When mercuric oxide (HgO) (space group P3_221) (under biaxial strain of +3% in the (11-20) plane) is calculated with BLYP+D3, the calculated lowest direct band-gap energy E_dir is 0.678 eV.
We ran HSE06 on hexagonal lanthanum oxide (space group P-3m1) and found that its calculated lowest direct band-gap energy E_dir is 5.416 eV. Experimentally, La2O3 (C-form, Ia-3) has an optical gap of 5.6 eV (film, onset of strong absorption, UV absorption edge).
We ran HSE06 on HgSb2Se2Cl2 (space group C2/m) (+0.8% biaxial strain in the (001) plane) and found that its calculated lowest direct band-gap energy E_dir is 1.454 eV.
When CaMg2PAs (space group P3m1) is calculated with HSE06, the calculated lowest direct band-gap energy E_dir is 2.807 eV, the hole conductivity effective mass (directional harmonic mean) is 0.323 mₑ, the Hill-averaged shear modulus GH is 42.08 GPa, the Hill-averaged Young's modulus is 101.6 GPa, the stiffness matrix element C11 is 118.1 GPa and the stiffness matrix element C12 is 38.08 GPa.
When Al2PSb (space group R3m) (on the lattice of Ga2PSb) is calculated with HISS+SOC, the calculated lowest direct band-gap energy E_dir is 1.409 eV.
We ran DD-RSH-CAM on MgLa2ZrO6 (space group C2/m) and found that its calculated lowest direct band-gap energy E_dir is 6.907 eV.
We ran PBEsol on K3RbCdAs2 (space group R3m) and found that its calculated lowest direct band-gap energy E_dir is 0.735 eV.
When ordered LiCdP0.5Sb0.5 (space group R3m) is calculated with HSE06, the calculated lowest direct band-gap energy E_dir is 0.377 eV and the hole conductivity effective mass (directional harmonic mean) is 0.134 mₑ.
When CaAl2C2 (space group P-3m1) (under biaxial strain of -1.2% in the (0001) plane) is calculated with HSE06, the calculated lowest direct band-gap energy E_dir is 2.806 eV.
We ran HSE06 on Ag2CdGeS4 (space group I-42m) (at the lattice parameters of Ag2CdSnS4) and found that its calculated lowest direct band-gap energy E_dir is 1.587 eV. In experiments on unstrained Ag2CdGeS4 (orthorhombic, Pna2_1, Pna21), the band gap is 2.32 eV.
We ran r²SCAN on BaMgS2O8 (space group R-3) (under biaxial strain of +1.2% in the (10-10) plane) and found that its calculated lowest direct band-gap energy E_dir is 6.961 eV.
We ran TPSSh on Li2ScBiTe4 (space group P2/m) and found that its calculated lowest direct band-gap energy E_dir is 2.014 eV.
When RbLiGeF6 (space group P312) is calculated with TASK, the calculated lowest direct band-gap energy E_dir is 9.384 eV.
When Sn2OBr2 (space group C2/m) is calculated with vdW-DF (remark: doubtful: it relaxed to a cell whose proportions differ from the given one's by over 8%), the calculated lowest direct band-gap energy E_dir is 2.487 eV.
We ran r²SCAN on ordered Cd0.75Zn0.25Se (space group R3m) (at 1 GPa) and found that its calculated lowest direct band-gap energy E_dir is 1.124 eV.
When ordered Cd0.5Hg0.25Zn0.25Se (space group Cm) (under biaxial strain of -1.6% in the (001) plane) is calculated with TASK, the calculated lowest direct band-gap energy E_dir is 1.379 eV.
When NaAg3ZrS4 (space group P-43m) is calculated with RS-DDH+SOC, the calculated lowest direct band-gap energy E_dir is 3.313 eV.
We ran BEEF-vdW on ordered Zn0.5Cd0.5Ga2O4 (space group C2/m) (under +2.4% shear between [001] and [010]) and found that its calculated lowest direct band-gap energy E_dir is 1.124 eV.
When silicon (Si) (space group C2/m) (under biaxial strain of +3% in the (001) plane) is calculated with HSE06, the calculated lowest direct band-gap energy E_dir is 0.739 eV. Measurements on unstrained Si (phase not stated) find a smallest direct gap of 3.4 eV (4.2 K, at Γ point).
When YHfSbO6 (space group P312) is calculated with DD-r2SCANH+SOC, the calculated lowest direct band-gap energy E_dir is 6.473 eV.
We ran HISS on MgGeZn3O5 (space group Imm2) and found that its calculated lowest direct band-gap energy E_dir is 2.135 eV.
When ordered Mg0.25Cd0.25Zn0.5S (space group Amm2) is calculated with r²SCAN, the calculated lowest direct band-gap energy E_dir is 2.417 eV.
When Na2LiBi (space group P6_3/mmc) is calculated with HSEsol, the calculated lowest direct band-gap energy E_dir is 0.479 eV.
We ran LDA on Cs2P2SO5 (space group Imm2) and found that its calculated lowest direct band-gap energy E_dir is 3.912 eV.